DFT results

clean (111) surface of copper, butylamine adsorbed, 0.88 nm² cell by transition-state theory on r2SCAN+rVV10 => Arrhenius activation energy for molecular desorption (250 °C) 1.14 eV, log10 A (s⁻¹), molecular desorption, 250 °C 17.4, log10 of the rate coefficient for molecular desorption in s⁻¹ at 150 °C 3.8, log10 of the rate coefficient for molecular desorption in s⁻¹ at 250 °C 6.5, log10 of the rate coefficient for molecular desorption in s⁻¹ at 350 °C 8.2, log10 of the rate coefficient for molecular desorption in s⁻¹ at 450 °C 9.5